DFT results

Formula & Space group & System & Functional & Remark & Result \\
\hline
rhombohedral Mn$_{2}$NCl & R$\bar{3}$m & - & PBEsol & not the ground state & average DOS within approximately ±0.2 eV of the Fermi level 0.638 states/eV per atom; mean Fermi speed 2.580 10⁵ m/s; spin polarisation in the vicinity of the Fermi level -1.78 %; maximum local spin moment 2.603 μ_B \\
rhombohedral Bi$_{2}$FeAlO$_{6}$ & R$\bar{3}$ & (0001) biaxial strain, ε = -1% & LDA+U & - & average electron effective mass 0.67 m₀ \\
Cu2CdSnTe4 & I-42m & -1.2% biaxial strain in the (001) plane & optB88-vdW & - & theoretical electronic band gap 0.0 eV \\
wurtzite ZnS & P6$_{3}$mc & +1% axial strain in the [0001] direction & PBEsol & - & strain energy per atom 0.545 meV atom⁻¹; stress along the uniaxial loading direction (positive for tension) 1.245 GPa \\
tetragonal WCu & P4/mmm & - & PBE & - & ΔH$_{f}$ 0.4 eV atom⁻¹ \\
tetragonal SnTi$_{3}$S$_{8}$ & P$\bar{4}$ & - & PBEsol & - & Hill-averaged shear modulus G$_{H}$ 10.29 GPa; VRH Young's modulus 25.88 GPa; single-crystal elastic constant C11 27.73 GPa; single-crystal elastic constant C12 6.08 GPa; single-crystal elastic constant C13 16.59 GPa \\
tetragonal Pt$_{2}$CuAl & P4/mmm & +3% axial strain in the [110] direction & PBE & - & average DOS within approximately ±0.2 eV of the Fermi level 0.184 states/eV per atom; mean Fermi speed 5.941 10⁵ m/s; strain energy per atom 7.307 meV atom⁻¹; stress along the uniaxial loading direction (positive for tension) 5.640 GPa \\
orthorhombic CSi$_{3}$O$_{8}$ & Cmmm & - & PBEsol & - & average electron effective mass 0.53 m₀ \\